PBE run on tetragonal WSi2 [I4/mmm] finished: length of lattice vector a = 3.230 Å, unit cell dimension c = 7.868 Å; vs lab value: a = 3.211 Å (tetragonal)
r2SCAN run on CoAl [C2/m], neutral Al-on-Co antisite, 36-atom cell, Al-rich (remark: doubtful: it includes the strain energy of another functional's geometry) finished: defect formation energy = -0.24 eV
PBE run on ScInAlN3 [P3m1], neutral point defect In_Al, 24 atoms per supercell, pure elements as reference (remark: doubtful: it includes the strain energy of another functional's geometry) finished: defect formation energy = 3.78 eV
PBEsol run on (001) CoCu2 surface [I4/mmm], film 16.5 angstroms in thickness finished: net magnetic moment μ = 0.55 μB per atom
PET-OMat-S (machine-learned potential) run on Ge7C [Cm] finished: formation energy per atom = 0.27 eV per atom
HSEsol run on (11-20) In2AlP2As surface [P3m1], film 4.2 angstroms in thickness finished: calculated direct band gap = 2.687 eV
LDA run on (100) NbW3C4 surface [Imm2], film 7.4 angstroms in thickness finished: work function φ = 4.68 eV
PBEsol run on ordered In0.25Ga0.75As [Amm2], neutral point defect V_As (next to 3 Ga and 1 In), 32 atoms per supercell, pure elements as reference finished: defect formation energy = 2.43 eV
revPBE run on CdO, (001) surface slab, t ≈ 7 Å, outermost Cd atoms replaced with Mn finished: density of states N(E) averaged over approximately EF ± 0.2 eV = 0.067 states/eV per atom, DOS spin polarization near EF = 99.35 %, maximum atom-resolved spin moment = 4.434 μ_B
PBE run on CaAl2Si2, (11-20) surface slab, t ≈ 8 Å, outermost Ca atoms replaced with Y finished: density of states N(E) averaged over approximately EF ± 0.2 eV = 0.480 states/eV per atom
PBEsol run on CsSrCl3 [Cmcm] (remark: doubtful: it includes the strain energy of another functional's geometry) finished: formation energy per atom = -2.33 eV per atom
PBE+D3 run on (0001) β-Sn3N4 surface, film 8.7 angstroms in thickness finished: calculated band gap = 0.00 eV; vs lab value: bulk Sn3N4 (γ, spinel, Fd-3m): band gap = 1.55 eV
Stillinger-Weber (force field) run on Zn4CdS3Se2 [Cm] finished: V/N = 22.0 Å^3/atom
PBEsol run on Bi2Se [P-3m1], neutral point defect V_Bi (site 2 of 4), 36-atom host supercell, Se-rich regime finished: defect formation energy = 1.44 eV
PET-MAD-S 1.6+D3(BJ) (machine-learned potential) run on (11-20) In2AlAsSb2 surface [P3m1], film 6.7 angstroms in thickness finished: specific surface energy = 0.68 J/m²
r2SCAN run on rock-salt NbC [Fm-3m], neutral point defect V_Nb, 54-atom simulation cell finished: density of states N(E) averaged over approximately EF ± 0.4 eV = 0.314 states/eV per atom
r2SCAN run on MoReSe4 [Cm], atomically thin sheet, N = 2 layers finished: calculated band gap = 0.00 eV
PBEsol run on In2AlGa2As4Sb [Cm] finished: formation energy per atom = -0.23 eV per atom
PET-MAD-S 1.6 (machine-learned potential) run on HfTiN [Pmn21], (100) surface, 7.8 Å film finished: specific surface energy = 2.59 J/m²
PBEsol run on (11-20) FeCoNi surface [P3m1], film 6.2 angstroms in thickness finished: work function φ = 4.44 eV
PBE+D3(BJ) run on GeSSe [P3m1] finished: length of lattice vector a = 3.504 Å, unit cell dimension c = 11.62 Å, ρ_calc = 4.939 g/cc, average nearest-neighbor distance = 2.478 Å, mean interlayer distance = 5.808 Å; vs lab value: GeSSe (α): density = 4 g/cm³
LDA run on In2AlGaP3As [Amm2], neutral P-on-As antisite, 32-atom cell, from the pure elements (remark: doubtful: it includes the strain energy of another functional's geometry) finished: defect formation energy = -0.14 eV
PET-OMAD-S (machine-learned potential) run on (11-20) YSc surface [P-6m2], film 3.4 angstroms in thickness finished: specific surface energy = 1.18 J/m²
PET-MAD-S 1.6 (machine-learned potential) run on Zn4SeS2Te [Amm2] finished: GH = 29.78 GPa, Hill Young's modulus EH = 77.09 GPa, ω_max(Γ) of the simulation cell = 288.3 cm-1, Zn4Se3Te–Zn4S3Te mixing energy (Amm2 endmembers as reference) = 0.851 meV per atom, isotropic Poisson ratio (VRH) = 0.294, longitudinal sound velocity vl (polycrystalline) = 4.563 km s⁻¹